Computed values

We ran harmonic transition-state theory on rev-vdW-DF2 on the reaction Al(CH3CH(CH2)CH3)(hfac)* → Al(CH3CH(CH2)CH3)* + hfac* on Al-terminated θ-CuAl2(001) (hfac: hexafluoroacetylacetonate) (remark: this method missed its lab check on barriers; the barrier may be too low, as DFT didn't follow the whole path) and found that its log10 of the forward rate constant in s⁻¹ (200 °C) is 0.0, its log10 of the forward rate constant in s⁻¹ (300 °C) is 2.4 and its log10 of the forward rate constant in s⁻¹ (400 °C) is 4.1.